Computed values

Within PBEsol, tetragonal P42/nmc Hf0.75Zr0.25O2 with La substituting 6.25% of the cation sites and charge-compensating vacancies on 1.56% of the O sites (stress-free, one quasi-random Hf23Zr7La2O63 cell) (remark: the same calculation in r2SCAN+rVV10 missed its lab check; the tetragonal cell is distorted, and is tetragonal only on average; the cell is held, and may deform if free; linear only in small fields) is found to have a ⟨ε^S⟩, static relative permittivity of 38.8, a smallest eigenvalue of the static ε_r tensor at zero strain change of 26.0, an intermediate principal value of the clamped static dielectric tensor of 36.0 and a highest principal static k value at fixed strain of 54.4. tetragonal P42/nmc ZrO2 co-doped with La on 3.12% of cation sites and Cl on 1.56% of anion sites (stress-free, one quasi-random Zr31LaO63Cl cell) was studied in r2SCAN+rVV10 (remark: this method missed its lab check; the tetragonal cell is distorted, and is tetragonal only on average; functionals disagree widely), where its ⟨ε^S⟩, static relative permittivity equals 50.6, its smallest eigenvalue of the static ε_r tensor at zero strain change equals 19.8, its intermediate principal value of the clamped static dielectric tensor equals 57.7 and its highest principal static k value at fixed strain equals 74.4. tetragonal P42/nmc Hf0.5Zr0.5O2 with Ba substituting 6.25% of the cation sites and charge-compensating vacancies on 3.12% of the O sites (stress-free, one quasi-random Hf15Zr15Ba2O62 cell) was studied in PBEsol (remark: the same calculation in r2SCAN+rVV10 missed its lab check; the tetragonal cell is distorted, and is tetragonal only on average; linear only in small fields), where its ⟨ε^S⟩, static relative permittivity equals 31.7, its smallest eigenvalue of the static ε_r tensor at zero strain change equals 26.3, its intermediate principal value of the clamped static dielectric tensor equals 30.1 and its highest principal static k value at fixed strain equals 38.6. Within PBEsol, tetragonal (P42/nmc) ZrO2 with Ga on 6.25% of the cation sites and F on 3.12% of the anion sites (stress-free, one quasi-random Zr30Ga2O62F2 cell) (remark: the same calculation in r2SCAN+rVV10 missed its lab check) is found to have a ⟨ε^S⟩, static relative permittivity of 42.4, a smallest eigenvalue of the static ε_r tensor at zero strain change of 19.0, an intermediate principal value of the clamped static dielectric tensor of 43.5 and a highest principal static k value at fixed strain of 64.6. Ruddlesden-Popper Sr2TiO4 with 1 La for Sr and 1 Na for Sr in 4 formula units (lowest arrangement found, stress-free, space group Cm, the ideal Ruddlesden-Popper cell's axes a ≤ b, single domain at 0 K and fixed strain) was studied in r2SCAN+rVV10 with PBEsol's Born charges and ε∞ (remark: this method missed its lab check; a very soft mode makes the permittivity uncertain along one axis; the cell is polar, so this may be a frozen ferroelectric's response), where its avg. static dielectric constant κ equals 62.9, its a-axis static dielectric constant equals 90.2, its ε_b(0) equals 79.1 and its c-axis static dielectric constant equals 19.4. Within r2SCAN+rVV10 with PBEsol's Born charges and ε∞, a B1-SrO/B1-BaO (001) superlattice (3 and 1 cation planes in turn, stress-free, space group P4/mmm, pseudocubic axes a ≤ b, single domain at 0 K and fixed strain) (remark: not checked against measurements; functionals disagree over twofold along one direction) is found to have an avg. static dielectric constant κ of 29.5, an out-of-plane ε_s of 40.9, an a-axis static dielectric constant of 23.8, an ε_b(0) of 23.8 and a c-axis static dielectric constant of 40.9. polar orthorhombic ZrO2 (S.G. 29, Pca21), 3.12% O site vacancies, uncompensated ((111) film at -2% biaxial strain, Zr32O62 cell) was studied in r2SCAN (remark: not checked against measurements), where its ⟨ε^S⟩, static relative permittivity equals 24.5, its out-of-plane static dielectric constant at fixed strain equals 25.9, its direction-averaged optical permittivity equals 5.48, its low-frequency dielectric constant along [100], the long axis, at constant strain equals 21.2, its strain-clamped static dielectric constant ε_bb equals 25.7 and its polar-axis (c) static dielectric constant, strain-clamped equals 26.6. Within r2SCAN+rVV10, Pca2₁ HfO2 with Y on 6.25% and Ta on 6.25% of the cation sites ((001) film at -2% biaxial strain, one quasi-random Hf28Y2Ta2O64 cell) (remark: not checked against measurements) is found to have a ⟨ε^S⟩, static relative permittivity of 20.1, an out-of-plane static dielectric constant at fixed strain of 21.1, a direction-averaged optical permittivity of 4.77, a low-frequency dielectric constant along [100], the long axis, at constant strain of 18.0, a strain-clamped static dielectric constant ε_bb of 21.3 and a polar-axis (c) static dielectric constant, strain-clamped of 21.1. a (001)-oriented TiO2/HfO2 superlattice in the rutile structure (7 and 1 cation planes in turn, stress-free, space group Pmna, the ideal rutile cell's axes a ≤ b, single domain at 0 K and fixed strain) was studied in r2SCAN+rVV10 with PBEsol's Born charges and ε∞ (remark: this method missed its lab check; undoped rutile TiO2 comes out much too soft), where its avg. static dielectric constant κ equals 188, its out-of-plane ε_s equals 259, its a-axis static dielectric constant equals 152, its ε_b(0) equals 152 and its c-axis static dielectric constant equals 259. Within r2SCAN, Si-substituted Hf0.5Zr0.5O2 (monoclinic, P21/c) with a Si cation fraction of 6.25% (clamped to the polar phase's (111) plane at -3% biaxial strain, in its own lowest orientation, one quasi-random Hf15Zr15Si2O64 cell) (remark: not checked against measurements; the monoclinic phase is strongly distorted) is found to have a ⟨ε^S⟩, static relative permittivity of 21.2, an ε_r,⊥ (static, clamped), long axis ~55° and twofold axis ~55° to the film's normal, normal within its acute angle of 19.6, a direction-averaged optical permittivity of 4.63, a smallest eigenvalue of the static ε_r tensor at zero strain change of 15.8, an intermediate principal value of the clamped static dielectric tensor of 20.9 and a highest principal static k value at fixed strain of 26.9. HfO2 in the tetragonal P42/nmc phase with 6.25% silicon substitution on the cation sublattice (stress-free, one quasi-random Hf30Si2O64 cell) was studied in HSE06 (remark: the same calculation in r2SCAN+rVV10 missed its lab check; the tetragonal cell is distorted, and is tetragonal only on average; the cell is held, and may deform if free; functionals disagree widely), where its ⟨ε^S⟩, static relative permittivity equals 79.7, its smallest eigenvalue of the static ε_r tensor at zero strain change equals 19.4, its intermediate principal value of the clamped static dielectric tensor equals 41.6 and its highest principal static k value at fixed strain equals 178.0. Within r2SCAN+rVV10, polar orthorhombic ZrO2 (S.G. 29, Pca21), 1.56% O site vacancies, uncompensated ((111) film at +2% biaxial strain, Zr32O63 cell) (remark: not checked against measurements) is found to have a ⟨ε^S⟩, static relative permittivity of 27.7, an out-of-plane static dielectric constant at fixed strain of 26.5, a direction-averaged optical permittivity of 5.27, a low-frequency dielectric constant along [100], the long axis, at constant strain of 22.5, a strain-clamped static dielectric constant ε_bb of 29.7 and a polar-axis (c) static dielectric constant, strain-clamped of 30.9. Within PBEsol, perovskite KNbO3 ((001) film at +2% biaxial strain, space group Amm2, pseudocubic axes a ≤ b, single domain at 0 K and fixed strain) (remark: the same calculation in r2SCAN+rVV10 missed its lab check; the cell is polar, so this may be a frozen ferroelectric's response) is found to have an avg. static dielectric constant κ of 47.4, an out-of-plane static dielectric constant of 101, an a-axis static dielectric constant of 20.5, an ε_b(0) of 20.6 and a c-axis static dielectric constant of 101. Within PBEsol, ZrO2:Si (Pca2₁, Si on 6.25% of cation sites) ((001) film at -3% biaxial strain, one quasi-random Zr30Si2O64 cell) (remark: not checked against measurements) is found to have a ⟨ε^S⟩, static relative permittivity of 24.4, an out-of-plane static dielectric constant at fixed strain of 28.1, a direction-averaged optical permittivity of 5.44, a low-frequency dielectric constant along [100], the long axis, at constant strain of 20.9, a strain-clamped static dielectric constant ε_bb of 24.2 and a polar-axis (c) static dielectric constant, strain-clamped of 28.1. Within r2SCAN, (La, Nb) co-doped monoclinic ZrO2 (P21/c) with 12.5% La and 12.5% Nb on the cation sites (stress-free, one quasi-random Zr24La4Nb4O64 cell) (remark: the monoclinic phase is strongly distorted) is found to have a ⟨ε^S⟩, static relative permittivity of 26.9, a smallest eigenvalue of the static ε_r tensor at zero strain change of 19.0, an intermediate principal value of the clamped static dielectric tensor of 25.4 and a highest principal static k value at fixed strain of 36.5. vacancy-compensated La-doped Pca2₁ Hf0.5Zr0.5O2, La on 6.25% of cation sites and vacancies on 1.56% of O sites ((111) film at -2% biaxial strain, one quasi-random Hf15Zr15La2O63 cell) was studied in PBEsol (remark: not checked against measurements), where its ⟨ε^S⟩, static relative permittivity equals 25.0, its out-of-plane static dielectric constant at fixed strain equals 27.1, its direction-averaged optical permittivity equals 5.28, its low-frequency dielectric constant along [100], the long axis, at constant strain equals 21.9, its strain-clamped static dielectric constant ε_bb equals 25.7 and its polar-axis (c) static dielectric constant, strain-clamped equals 27.3. Within PBEsol, Ca-doped monoclinic Hf0.5Zr0.5O2 (P21/c) with Ca on 9.38% of cation sites and charge-compensating vacancies on 4.69% of O sites (stress-free, one quasi-random Zr15Hf14Ca3O61 cell) is found to have a ⟨ε^S⟩, static relative permittivity of 18.7, a smallest eigenvalue of the static ε_r tensor at zero strain change of 16.3, an intermediate principal value of the clamped static dielectric tensor of 19.2 and a highest principal static k value at fixed strain of 20.5. Hf0.5Zr0.5O2 in the polar orthorhombic Pca2_1 structure doped with Si at 6.25% of cation sites and containing uncompensated O vacancies at 3.12% of O sites (stress-free, one quasi-random Hf15Zr15Si2O62 cell) was studied in r2SCAN+rVV10 (remark: not checked against measurements; the polar phase is strongly distorted), where its ⟨ε^S⟩, static relative permittivity equals 26.2, its direction-averaged optical permittivity equals 5.10, its low-frequency dielectric constant along [100], the long axis, at constant strain equals 19.2, its strain-clamped static dielectric constant ε_bb equals 27.9 and its polar-axis (c) static dielectric constant, strain-clamped equals 31.4. Within LDA, tetragonal P42/nmc Hf0.5Zr0.5O2 with In substituting 12.5% of the cation sites and charge-compensating vacancies on 3.12% of the O sites (stress-free, one quasi-random Hf14Zr14In4O62 cell) (remark: the same calculation in r2SCAN+rVV10 missed its lab check; the cell is held, and may deform if free; linear only in small fields; functionals disagree widely) is found to have a ⟨ε^S⟩, static relative permittivity of 42.3, a smallest eigenvalue of the static ε_r tensor at zero strain change of 21.1, an intermediate principal value of the clamped static dielectric tensor of 49.6 and a highest principal static k value at fixed strain of 56.4. perovskite SrTiO3 with 3 Sn for Ti in 8 formula units (one quasi-random cell, stress-free, space group P1, pseudocubic axes a ≤ b ≤ c, single domain at 0 K and fixed strain) was studied in PBEsol (remark: the same calculation in r2SCAN+rVV10 missed its lab check; a very soft mode makes the permittivity uncertain along one axis; functionals disagree over twofold along one direction; functionals disagree on how polar it is; the cell is polar, so this may be a frozen ferroelectric's response; omits the quantum motion that keeps real SrTiO3 non-polar), where its avg. static dielectric constant κ equals 74.0, its a-axis static dielectric constant equals 84.0, its ε_b(0) equals 91.6 and its c-axis static dielectric constant equals 46.4. Within PBEsol, rutile-structured TiO2 with Ti-site Ge substitution (1 in 8 f.u.) ((110) film clamped to the lattice of RuO2, space group Cm, the ideal rutile cell's axes a ≤ b, single domain at 0 K and fixed strain) (remark: the same calculation in r2SCAN+rVV10 missed its lab check; a very soft mode makes the permittivity uncertain normal to the film; for one orientation of the dopants; the cell is polar, so this may be a frozen ferroelectric's response; undoped rutile TiO2 comes out much too soft) is found to have an avg. static dielectric constant κ of 254, an out-of-plane static dielectric constant of 178, an a-axis static dielectric constant of 235, an ε_b(0) of 235 and a c-axis static dielectric constant of 292. Ti-substituted HfO2 (monoclinic, P21/c) with a Ti cation fraction of 6.25% (clamped to the polar phase's (001) plane at +2% biaxial strain, in its own lowest orientation, one quasi-random Hf30Ti2O64 cell) was studied in r2SCAN (remark: not checked against measurements), where its ⟨ε^S⟩, static relative permittivity equals 19.0, its clamped out-of-plane static permittivity, with the long and twofold axes both in the film plane equals 22.2, its direction-averaged optical permittivity equals 4.65, its smallest eigenvalue of the static ε_r tensor at zero strain change equals 15.5, its intermediate principal value of the clamped static dielectric tensor equals 19.3 and its highest principal static k value at fixed strain equals 22.4. Within r2SCAN, ZrO2 in the tetragonal P42/nmc phase with 6.25% titanium substitution on the cation sublattice (stress-free, one quasi-random Zr30Ti2O64 cell) (remark: the same calculation in r2SCAN+rVV10 missed its lab check; the cell is held, and may deform if free) is found to have a ⟨ε^S⟩, static relative permittivity of 54.9, a smallest eigenvalue of the static ε_r tensor at zero strain change of 18.7, an intermediate principal value of the clamped static dielectric tensor of 70.9 and a highest principal static k value at fixed strain of 75.3. vacancy-compensated Lu-doped Pca2₁ Hf0.5Zr0.5O2, Lu on 6.25% of cation sites and vacancies on 1.56% of O sites ((001) film at +2% biaxial strain, one quasi-random Hf15Zr15Lu2O63 cell) was studied in r2SCAN (remark: not checked against measurements), where its ⟨ε^S⟩, static relative permittivity equals 25.8, its out-of-plane static dielectric constant at fixed strain equals 27.0, its direction-averaged optical permittivity equals 4.78, its low-frequency dielectric constant along [100], the long axis, at constant strain equals 21.3, its strain-clamped static dielectric constant ε_bb equals 29.2 and its polar-axis (c) static dielectric constant, strain-clamped equals 27.0.